compound, space group, theory, result
stranskiite (CuZn2(AsO4)2), -, r²SCAN, effective mass of holes at 18° to the a-axis 3.7 mₑ; hole effective mass at 30 degrees from the direction perpendicular to the ab plane 12 mₑ; effective mass of holes at 39° to the b-axis 20 mₑ
FeHC5O4, "C2/m, no. 12", r²SCAN, Im ε_inter at ħω = 0.5 eV 9.8; Im ε_inter at ħω = 0.75 eV 1.1; Im ε_inter at ħω = 1 eV 2.5; Im ε_inter at ħω = 1.25 eV 1.7; Im ε_inter at ħω = 1.5 eV 0.89; Im ε_inter at ħω = 2 eV 0.52